Calculated properties

Ti4AuC2 (Cmcm) | r²SCAN | imaginary part of the interband dielectric function at 0.5 eV 54 | imaginary part of the interband dielectric function at 0.75 eV 45 | imaginary part of the interband dielectric function at 1 eV 36 | imaginary part of the interband dielectric function at 1.25 eV 24 | imaginary part of the interband dielectric function at 1.5 eV 17 | imaginary part of the interband dielectric function at 2 eV 15
Ba2PdZn6Ga (R-3m) | r²SCAN | imaginary part of the interband dielectric function at 0.5 eV 83 | imaginary part of the interband dielectric function at 0.75 eV 51 | imaginary part of the interband dielectric function at 1 eV 31 | imaginary part of the interband dielectric function at 1.25 eV 30 | imaginary part of the interband dielectric function at 1.5 eV 30 | imaginary part of the interband dielectric function at 2 eV 16
TiBi (P63/mmc) | r²SCAN | imaginary part of the interband dielectric function at 3 eV 16 | imaginary part of the interband dielectric function at 5 eV 11
MnNiGa2 (P4/mmm) | r²SCAN | imaginary part of the interband dielectric function at 3 eV 12 | imaginary part of the interband dielectric function at 5 eV 10